Calculated properties

We ran r²SCAN+rVV10 with HSE06 band edges on the Bi2Te2S (0001)/triclinic HfZrO4 (001) [baddeleyite (001)] interface and found that its VBO (film − the substrate) is 2.53 eV and its CBO (film − the substrate) is -2.60 eV.
We ran r²SCAN+rVV10 with HSE06 band edges on Cmc21 Rb2Se3(010) on Pm-3m ScF3(100) and found that its VBO (film − the substrate) is 5.37 eV and its CBO (film − the substrate) is -1.88 eV.